## gaseous HfF2(NMe2), name: (dimethylamido)difluorohafnium
binary-encounter-Bethe (BEB) theory on G0W0 levels//ωB97X-D3(BJ) results
remark: not checked against measurements
peak electron-impact TICS: 15.1 Å²
electron impact energy at maximum σ_ion: 82 eV